Calculated properties

GAM predicts that a neutral Zn vacancy in HgZnSTe in I212121 (32-atom cell, from the pure elements) (remark: doubtful: it includes the strain energy of another functional's geometry) has a formation enthalpy of 1.6 eV.
HSE gives Zn3As2O8 in P-1, no. 2 (remark: doubtful: it includes the strain energy of another functional's geometry) a formation energy of -1.4 eV per atom.